Computed values

Formula	System	Theory	Remark	Shortest lattice parameter of the pseudocubic cell [Å]	Intermediate axis length of the pseudocubic unit cell [Å]	Long-axis lattice parameter of the pseudocubic cell [Å]
tin-doped tetragonal-phase Hf$_{0.5}$Zr$_{0.5}$O$_{2}$ (P42/nmc), doping level 6.25% of cation sites	stress-free, one quasi-random Hf15Zr15Sn2O64 cell	DFT (PBEsol)	not checked against measurements	5.060	5.060	5.189
t-ZrO$_{2}$:Gd (P42/nmc) with 6.25% Gd on the cation sublattice and 1.56% charge-compensating V_O on the O sublattice	clamped to the polar phase's (001) plane at -3% biaxial strain, in its own lowest orientation, one quasi-random Zr30Gd2O63 cell	DFT (PBEsol)	not checked against measurements	4.924	5.104	5.210
t-ZrO$_{2}$:La (P42/nmc) with 6.25% La on the cation sublattice and 1.56% charge-compensating V_O on the O sublattice	clamped to the polar phase's (001) plane at -1% biaxial strain, in its own lowest orientation, one quasi-random Zr30La2O63 cell	DFT (PBEsol)	not checked against measurements	5.025	5.126	5.231
ZrO$_{2}$:B (12.5 cat%) in the monoclinic P21/c phase with compensating V_O on 3.12% of sites	stress-free, one quasi-random Zr28B4O62 cell	HSE06 hybrid DFT	not checked against measurements	5.156	5.164	5.300
monoclinic (P21/c) HfO2 with Ce on 6.25% of the cation sites	clamped to the polar phase's (001) plane at +2% biaxial strain, in its own lowest orientation, one quasi-random Hf30Ce2O64 cell	DFT-LDA	not checked against measurements	5.100	5.106	5.304
titanium-doped tetragonal-phase HfO$_{2}$ (P42/nmc), doping level 6.25% of cation sites	clamped to the polar phase's (111) plane at +1% biaxial strain, in its own lowest orientation, one quasi-random Hf30Ti2O64 cell	r2SCAN meta-GGA	not checked against measurements; the tetragonal cell is distorted, and is tetragonal only on average	5.025	5.083	5.218
t-Hf$_{0.75}$Zr$_{0.25}$O$_{2}$:Sc (P42/nmc) with 6.25% Sc on the cation sublattice and 1.56% charge-compensating V_O on the O sublattice	stress-free, one quasi-random Hf23Zr7Sc2O63 cell	r2SCAN+rVV10	not checked against measurements	5.054	5.055	5.154
HfO$_{2}$ in the orthorhombic Pbcn structure with 12.5% Te substitution on the cation sublattice	stress-free, one quasi-random Hf28Te4O64 cell	r2SCAN+rVV10	not checked against measurements	4.986	5.210	5.628
HfO$_{2}$:Eu (6.25 cat%) in the monoclinic P21/c phase with compensating V_O on 1.56% of sites	stress-free, one quasi-random Hf30Eu2O63 cell	DFT-LDA	not checked against measurements	5.093	5.152	5.250
t-Hf$_{0.5}$Zr$_{0.5}$O$_{2}$:Ca (P42/nmc) with 6.25% Ca on the cation sublattice and 3.12% charge-compensating V_O on the O sublattice	stress-free, one quasi-random Hf15Zr15Ca2O62 cell	HSE06 hybrid DFT	not checked against measurements; the tetragonal cell is distorted, and is tetragonal only on average	5.102	5.109	5.159
t-Hf$_{0.5}$Zr$_{0.5}$O$_{2}$:La (P42/nmc) with 6.25% La on the cation sublattice and 1.56% charge-compensating V_O on the O sublattice	clamped to the polar phase's (111) plane at -2% biaxial strain, in its own lowest orientation, one quasi-random Hf15Zr15La2O63 cell	r2SCAN+rVV10	not checked against measurements; the tetragonal cell is distorted, and is tetragonal only on average	5.105	5.111	5.243
orthorhombic antipolar HfO$_{2}$ (space group No. 61, Pbca) containing calcium on 3.12% of its cation sites and charge-balancing oxygen vacancies on 1.56% of its O sites	clamped to the polar phase's (001) plane at +3% biaxial strain, in its own lowest orientation, one quasi-random Hf31CaO63 cell	DFT (PBEsol)	not checked against measurements	4.886	5.172	5.389
orthorhombic antipolar HfO$_{2}$ (space group No. 61, Pbca) containing scandium on 18.8% of its cation sites and charge-balancing oxygen vacancies on 4.69% of its O sites	stress-free, one quasi-random Hf26Sc6O61 cell	DFT-LDA	not checked against measurements	4.968	5.014	5.121
titanium-doped tetragonal-phase Hf$_{0.5}$Zr$_{0.5}$O$_{2}$ (P42/nmc), doping level 37.5% of cation sites	stress-free, one quasi-random Ti12Hf10Zr10O64 cell	DFT-LDA	not checked against measurements; the tetragonal cell is distorted, and is tetragonal only on average	4.907	4.954	5.163
tetragonal (P42/nmc) Hf0.5Zr0.5O2 with Y on 12.5% of the cation sites and Ta on 12.5% of the cation sites	stress-free, one quasi-random Hf12Zr12Y4Ta4O64 cell	DFT-LDA	not checked against measurements	5.048	5.060	5.110
m-ZrO$_{2}$ (P21/c)	clamped to the polar phase's (111) plane at -1% biaxial strain, in its own lowest orientation	DFT (PBEsol)	not checked against measurements; the monoclinic phase is strongly distorted	5.070	5.174	5.376
antipolar orthorhombic (Pbca) ZrO2 with Y on 6.25% of the cation sites and compensating vacancies on 1.56% of the O sites	stress-free, one quasi-random Zr30Y2O63 cell	r2SCAN meta-GGA	-	5.062	5.126	5.281
Hf$_{0.5}$Zr$_{0.5}$O$_{2}$:Ba (3.12 cat%) in the monoclinic P21/c phase with compensating V_O on 1.56% of sites	clamped to the polar phase's (001) plane at -1% biaxial strain, in its own lowest orientation, one quasi-random Zr16Hf15BaO63 cell	r2SCAN meta-GGA	not checked against measurements	5.004	5.235	5.342
monoclinic (P21/c) Hf0.5Zr0.5O2 with Lu on 6.25% of the cation sites and compensating vacancies on 1.56% of the O sites	clamped to the polar phase's (001) plane at 0% biaxial strain, in its own lowest orientation, one quasi-random Hf15Zr15Lu2O63 cell	r2SCAN meta-GGA	not checked against measurements	5.062	5.272	5.310
P42/nmc tetragonal HfO$_{2}$ containing 3.12% indium and 3.12% niobium on the metal sites	stress-free, one quasi-random Hf30InNbO64 cell	HSE06 hybrid DFT	not checked against measurements; the tetragonal cell is distorted, and is tetragonal only on average	5.063	5.073	5.208
monoclinic (P21/c) HfO2 with Ta on 12.5% of the cation sites and N on 6.25% of the anion sites	stress-free, one quasi-random Hf28Ta4O60N4 cell	r2SCAN meta-GGA	not checked against measurements	5.098	5.157	5.292
P42/nmc tetragonal HfO$_{2}$ containing 3.12% lanthanum and 3.12% tantalum on the metal sites	stress-free, one quasi-random Hf30LaTaO64 cell	r2SCAN meta-GGA	not checked against measurements; the tetragonal cell is distorted, and is tetragonal only on average	5.089	5.091	5.218
P42/nmc tetragonal Hf$_{0.5}$Zr$_{0.5}$O$_{2}$ containing 12.5% aluminum and 6.25% tungsten on the metal sites	stress-free, one quasi-random Hf13Zr13Al4W2O64 cell	r2SCAN+rVV10	not checked against measurements; the tetragonal cell is distorted, and is tetragonal only on average	5.022	5.035	5.215
antipolar orthorhombic (Pbca) HfO2 with Ti on 3.12% of the cation sites	stress-free, one quasi-random Hf31TiO64 cell	DFT-LDA	not checked against measurements	4.939	4.994	5.169